Computed values

intermetallic Pd₂AgSn (space group #225) was studied in MS-PBEl (remark: doubtful: it includes the strain energy of another functional's geometry), where its enthalpy of formation equals -0.42 eV per atom. Within r2SCAN meta-GGA, Ag3 Cu1 S8 Sn2 Zn2 (space group #1) is found to have an enthalpy of formation of -0.48 eV per atom. Within MACE-MPA-0 (machine-learned potential), As4 Ga2 In6 P1 Sb3 (space group #42) is found to have an enthalpy of formation of -0.19 eV per atom. Cd5 S1 Se3 Te2 Zn1 (space group #6) was studied in DFT (PBEsol), where its enthalpy of formation equals -0.49 eV per atom.